First-principles data

[LDA] O3PbSn (No. 38) (remark: doubtful: it includes the strain energy of another functional's geometry): energy of formation = -1.66 eV/atom
[rev-vdW-DF2] Cr4I4OS3 (No. 25): theoretical band gap = 0.00 eV
[PBE] AlLa2O6Sc (No. 148), -0.5% uniaxial strain parallel to [1-100]: volume = 12.3 Å³/atom
[PBE+D3(BJ)] wurtzite AsGa, -2.4% biaxial strain parallel to (0001): lowest optical phonon at the zone centre (negative if imaginary) = 50.84 cm⁻¹